Computed values

- Ga2SbBr (space group R-3m), on the lattice of Ga2SbCl: GGA-PBEsol density of states within about 0.2 eV of the Fermi energy 0.508 states/eV per atom, mean Fermi velocity ⟨v_F⟩ 6.088 10⁵ m/s
- trigonal Cs5RbCl6 (space group P-3m1): PBE+D3(BJ) V/N 42 Å3/atom
- tetragonal ordered Sn0.125Si0.875 (space group I-42m): HSE06@PBE calculated E_gap 1.0 eV
- monoclinic H2CdTiO4 (space group Pm): PBE+U calculated E_gap 2.9 eV
- HfSi7C4Ge4 (space group P3m1): rev-vdW-DF2 V/N 15 Å3/atom
- Ca2TiTaO6 (space group I4/m): GGA-PBE calculated E_gap 0.0 eV
- rhombohedral InAl2BAs4 (space group R3m): LDA (remark: without LO-TO splitting) top zone-centre optical mode 630 cm⁻¹
- alpha-rhombohedral elemental boron: GGA-PBEsol lattice parameter along the a axis 4.878 Å, lattice parameter c 12.51 Å, crystallographic density D_x 2.507 g cm⁻³, nearest-neighbor distance averaged over all atoms 1.721 Å, d_min(B–first shell) 1.667 Å, d_max from B to its first coordination shell 1.990 Å; vs experimental value: a = 4.908, c = 12.567 Å (α-rhombohedral, hexagonal cell); B (rhombohedral, R-3m): density = 2.4 g/cm³